Simulation summary

[r2SCAN on r2SCAN+rVV10 geometries] bare (0001) surface of α-Al₂O₃, surface Al atom (bonded to 3 O, and to Cl of the adsorbate; 0.4 Å above the adsorbate-free surface's top heavy atom) beside reacted BCl3 (split into BCl2 (on Al and O) and Cl (on Al)), coverage 0.73 × 10¹⁴ cm⁻² (remark: other products may be lower): Bader charge of Al (ground state) = 2.46 e, Bader charge of Al (with the core hole, counting its charge) = 2.87 e